Computed values

Crystal & Space group & Method & Transverse sound velocity vt of the polycrystalline aggregate [km s⁻¹] & ΘD (elastic) [K] \\
\hline
CdGdPtGe2 & I-4m2, #119 & r²SCAN & 2.042 & 252.7 \\
Ge7C & Pm & LDA & 3.232 & 399.8 \\